Formula; Symmetry; Case; Method; Remark; Result
GeSi2N4; Cc; indium dopant on a germanium site, 1-in-4 replacement; PBE; doubtful; "cell spin magnetic moment 0.001 Bohr magnetons; largest single-site spin moment (m_max) 0.000 Bohr magnetons"
ScInAl2N4; I-4; neutral Sc vacancy, 32-atom cell, from the pure elements; PET-OMat-S (machine-learned potential); -; defect formation energy 8.53 eV
Pd3Ag; I4/mmm; (100) face, 7.8 Å thin film; r²SCAN; -; workfunction 4.97 eV
Ti2CN; R-3m; -; WC; -; density of states within about 0.4 eV of the Fermi energy 0.319 states/eV per atom